DFT results

* cubic GaP (110)/zinc-blende BeTe (110) junction: r2SCAN+rVV10 with HSE06 band edges (remark: this method missed its lab check) conduction band offset (film relative to the substrate) -0.43 eV
* PdSi on AlGaSb2 (110): r2SCAN areal energy density of the interface 0.41 J/m^2
* Mo(110) on LaGaO3(120) (orthorhombic perovskite structure): r2SCAN+rVV10 (remark: the interface didn't stay intact; this method failed its lab check) ideal work of separation 2.17 J/m^2, min(W_sep, 2γ_metal) 2.17 J/m^2, contact angle 111 deg
* orthorhombic As2O5 (101) deposited on tetragonal AgAlS2 (110): r2SCAN+rVV10 ideal work of separation 1.55 J/m^2, shortest distance across the interface 1.73 Å, dipole-induced potential shift at the interface -0.57 eV
* cubic YIr2 (111) deposited on monoclinic Ta2O5 (110): r2SCAN+rVV10 (remark: this method failed a lab check: work of separation) ideal work of separation 2.52 J/m^2
* cubic Lu2O3 (110) deposited on bcc Ta (110): r2SCAN+rVV10 (remark: this method missed its lab check) static dielectric constant ε⊥ of the film perpendicular to its plane 12.4
* AlSb/Ga0.1875Al0.8125Sb heterostructure on InAs(001): HSE06 + SOC conduction band offset (second layer relative to the first layer) 0.003 eV, valence band offset (first layer relative to the second layer) -0.088 eV, computed band gap Eg of the first layer 1.419 eV, computed band gap Eg of the second layer 1.335 eV
* β-AlGaO3/β-Al0.75Ga1.25O3 on β-Al0.75Ga1.25O3(001): a dielectric-dependent hybrid + SOC conduction band offset (second layer relative to the first layer) -0.277 eV, computed band gap Eg of the first layer 6.276 eV, computed band gap Eg of the second layer 5.937 eV
* As in place of Si at the interface of TiSi(111) on Si(001), 1.12×10¹⁴ per cm²: r2SCAN (remark: an idealized interface; this method failed its lab check) energy change on moving the impurity from the main interface site to a substitutional site in the silicon interior 0.90 eV, relative energy (Si site in the 7th atomic layer of Si vs. main interface site) 0.81 eV, ΔE (substituting for Si in Si atomic layer 3, relative to the main interface site) 0.37 eV, energy at the substitutional site in the second Si atomic layer relative to the main interface site 0.19 eV, relative energy E_rel on a lattice site in the 1st atomic plane of Si (main interface site taken as zero) 0.25 eV, ΔE vs. main interface site (Si site, TiSi atomic layer 1) 0.22 eV
* Rh (001) on top of Sr-ended SrHfO3 (101): r2SCAN+rVV10 interface spacing 2.29 Å
* GaAs/Ga0.3125In0.6875P heterostructure on Al0.5Ga0.5As(001): HSE06 + SOC conduction band offset (second layer relative to the first layer) -0.002 eV, valence band offset (first layer relative to the second layer) 0.382 eV, computed band gap Eg of the first layer 1.288 eV, computed band gap Eg of the second layer 1.667 eV
* V2H on α-Ga2O3 (0001): r2SCAN with HSE06 band edges (remark: this method failed its lab check) electron Schottky barrier -0.17 eV, hole Schottky barrier 4.80 eV
* a-Ca0.8La0.2O0.94N0.1 gate dielectric on 1L MoS2: dielectric-dependent PBE0 (remark: a learned potential made the glass; this method failed its lab check) computed Eg of the dielectric 3.184 eV
* R-3m GeSb2Te4(0001) on P63/mmc WS2(0001): r2SCAN+rVV10 ideal work of separation 0.28 J/m^2, shortest distance across the interface 3.49 Å, dipole-induced potential shift at the interface -0.08 eV
* InSe (0001) [P63/mmc]/orthorhombic CsO (011) junction: r2SCAN+rVV10 with HSE06 band edges valence band offset (film relative to the substrate) -0.78 eV, conduction band offset (film relative to the substrate) -2.89 eV
* a-Al2O3 with a Zr3W overlayer: r2SCAN (remark: a learned potential made the glass) metal work function after separation from the dielectric 3.341 eV, work of adhesion Wad for rigid separation 3.742 J/m^2